Computed values

Crystal; System; Theory; Remark; Result
polar o-phase (Pca21) Hf0.5Zr0.5O2 (111) film with 5 layers of metal ions and vacuum on both sides; slab with 1 additional O per side in a 45 Å² cell forming surface peroxide, c as the polar axis, Hf planes alternating with Zr planes; r2SCAN+rVV10; not checked against measurements; "mean bond length of peroxide O bound to 2 cations (at the polarization's negative face) 2.21 Å; mean Bader charge of peroxide O bound to 2 cations (at the polarization's negative face) -0.67 e"
a free-standing (001) film of 6 cation layers cut from polar orthorhombic (Pca21) ZrO2; polar axis c, with 2 × (O added as a peroxide) on each face per 27 Å² cell, faces named by its polarization as cut; r2SCAN+rVV10; "not checked against measurements; the film left that phase as it relaxed, and what it became depends on the search"; "mean bond length of peroxide O bound to 2 cations (at the polarization's positive face) 2.15 Å; mean Bader charge of peroxide O bound to 2 cations (at the polarization's positive face) -0.69 e"